Calculated properties

Formula, Symmetry, System, Functional, Remark, Isotropic hyperfine coupling constant a_iso for ¹¹⁵In [MHz], Axial hyperfine parameter b for indium-115 (with A∥ = a + 2b) [MHz]
bixbyite In2O3, "Ia-3, cubic", "(Mo(In)–V(In)) defect complex, charge +1, spin 1/2, on the In site with 6 O at a mean 2.18 Å and the In site with 6 O at a mean 2.19 Å, about C1 symmetry, nucleus: In with 6 O at 2.15 to 2.20 Å, 4.51 Å from the atom with the most spin", DFT-HSE06, this charge is never the stable one; the isotropic part lacks core polarization, -21.0, 1.09